When a Zn atom (bonded to 4 O; 2.93 Å from the defect) at interstitial H (charge -1; as a hydroxyl; nearest metals Zn at 2.5 Å, Zn at 2.5 Å, Zn at 2.8 Å, Zn at 2.9 Å and Ga at 3.0 Å) in amorphous Ga-Zn oxide (Ga:Zn = 1:5) is calculated with HSE06 on r2SCAN geometries (remark: such values missed their lab check; a learned potential made the glass; metals trap two of the electrons, and in HSE06 such forms are almost never as stable as charge +1; includes a lasting rearrangement of the glass), the ⁶⁷Zn quadrupole coupling C_Q (eQV_zz/h) is 12.6 MHz.
We ran r2SCAN ΔSCF on Ti on Zn's site in zinc-blende ZnS (F-43m) (charge +2, atom: S with 1 Ti at 2.29 Å and 3 Zn at 2.46 Å, 2.3 Å from the defect) (remark: such values missed their lab check, which had only other elements) and found that its ΔBE(S 2p) vs. defect-free bulk is 1.10 eV, its initial-state term of ΔE$_B$(S 2p) (defective minus perfect crystal) is 1.29 eV and its final-state term of the S 2p CLS (referenced to the defect-free bulk) is -0.19 eV.
We ran r2SCAN+rVV10 on the etch reaction LaCl3(s) + Hacnac(g) → LaCl2(acnac)(g) + HCl(g) (acnac = 4-iminopent-2-en-2-olate) of solid LaCl$_3$ (P63/m) and found that its energy of the overall reaction per atom removed is 3.25 eV.
When a Zn atom (bonded to 4 O; 2.82 Å from the defect) at an O vacancy holding one H (charge -1; as H on metal; the missing O was bonded to 3 In; nearest metals In at 2.1 Å, In at 2.2 Å, In at 2.3 Å, Zn at 3.1 Å and Zn at 3.2 Å) in amorphous In-Zn oxide (In:Zn = 1:1) is calculated with LAK on r2SCAN geometries (remark: such values missed their lab check; a learned potential made the glass; it may ionize in a larger cell; metals trap two of the electrons, and in HSE06 such forms are almost never as stable as charge +1), the ⁶⁷Zn quadrupole coupling C_Q (eQV_zz/h) is 22.2 MHz.
When rhodium in an interstitial position (Rh$_{\mathrm{i}}$) in β-trisilicon tetranitride (P6$_3$/m) (charge -2, spin 1/2, about C3h symmetry, nucleus: Si with 4 N at 1.77 to 1.85 Å and 1 Rh at 2.47 Å, 2.47 Å from the atom with the most spin, mean of 3 alike) is calculated with HSE06 hybrid DFT (remark: this charge is never the stable one; the isotropic part lacks core polarization), the weakest principal silicon-29 hyperfine coupling is -29.0 MHz, the intermediate-magnitude principal value of the ²⁹Si hyperfine tensor is -29.2 MHz and the largest-magnitude principal value of the ²⁹Si hyperfine tensor is -50.2 MHz.
When the band of the Si-Ge stretch of GeH2 bonded to C and Si (mixed with the motion of the slab's own bonds; rock of GeH2 bonded to C and Si; one mode per cell) at the reacting site after the step GeH3CH3(g) → GeH2CH3* + H* (at the two atoms of one dimer (bare Si and bare Si)) on (2×1) reconstruction of clean Si(001) (2.4 nm² cell) is calculated with r2SCAN+rVV10 (remark: the product may have lower forms; less sure, as it couples to atoms that were held), the band composition (share of the assigned motion) is 30 %.
We ran HSE06 on r2SCAN geometries on a Zn atom (bonded to 4 O; 3.93 Å from the defect) at an O vacancy holding one H (charge +1; as H on metal; the missing O was bonded to 1 Ga and 2 Zn; nearest metals Zn at 1.8 Å, Ga at 1.8 Å, Ga at 2.8 Å, Zn at 2.9 Å and Zn at 3.4 Å) in amorphous In-Ga-Zn oxide (In:Ga:Zn = 1:3:6) (remark: such values missed their lab check; a learned potential made the glass) and found that its ⁶⁷Zn quadrupole coupling C_Q (eQV_zz/h) is -25.5 MHz.
We ran r2SCAN meta-GGA on Re migration by the vacancy mechanism in NiAl (Pm-3m) (on Al's site, paired with a vacancy of Al) (remark: this method missed its lab check; an upper bound) and found that its activation energy of diffusion at a fixed vacancy concentration is 1.97 eV.